First-principles data

Calculations on CoFe2Ni (P4/mmm, #123) with r²SCAN yield a volume of 11.4 Å³ per atom. Calculations on HAsO3 (P-1) with r2SCAN+rVV10 yield an energy of formation of -1.20 eV per atom. With r2SCAN+rVV10, we obtain for Cl6K2Th (P21/c, #14) an energy of formation of -2.46 eV per atom. With r2SCAN+rVV10, we obtain for BaCl3Cs (I4/mcm, #140) a volume of 39.0 Å³ per atom.